crystal, space group, theory, calculated band gap [eV]
Au4GeBi2, P2_1/m, DFT-HSE06, 0.0